| crystal | system | functional | remark | stable charge state q for E_F anywhere in the InAs band gap [e] |
|---|---|---|---|---|
| In dangling bond (backed by two As and two O) with added OH near the interface of Al2O3 on In-terminated InAs(001) | 1.0 Å into the InAs from interface 1, the upper cation-terminated (001) face of InAs against Al2O3 | HSE | one site in one model; shallow levels aren't counted; a lower structure may be missing; the passivant also bonds to other atoms | 0.00 |